| Crystal | Symmetry | Functional | Formation energy from the elements [eV per atom] |
|---|---|---|---|
| monoclinic PdAg2 | #12 | DFT-r2SCAN | -0.07 |
| BaCdSbF | P4/nmm | HSEsol | -1.96 |
| orthorhombic LaNiB3O7 | #67 | r²SCAN+U | -2.79 |
| monoclinic CaAl2(PO4)2F2 | #5 | r²SCAN+U | -3.21 |